Computed values

Compound & Case & Method & Remark & Adsorption energy (negative if bound) [eV] \\
\hline
Ti(OMe)4 adsorbed on α-cristobalite SiO2(101) with 4.9 single silanols per nm² & 0.61 intact molecules per nm² & HSE06-D3//r2SCAN+rVV10 & the same calculation in r2SCAN+rVV10 missed its lab check; counts from the monomer, though the vapour can be largely dimers & -1.24 \\